Calculated properties

| formula | system | functional | remark | shortest W–W bond length [Å] | maximum W–W bond length [Å] | shortest W–C bond length to the adsorbate [Å] | distance from W to its farthest bonded C neighbour in the adsorbate [Å] |
|---|---|---|---|---|---|---|---|
| pristine W(110) | surface W atom (bonded to 10 W, and to 2 C of the adsorbate; 0.1 Å above the adsorbate-free surface's top heavy atom; one of 2 alike) beside intact adsorbed Pt(MeCp)Me3, surface coverage 0.88 nm⁻² | r2SCAN+rVV10 | partly dissociated, with a bond stretched by over 18%; at best metastable, as a reacted form is lower | 2.73 | 3.22 | 2.25 | 2.63 |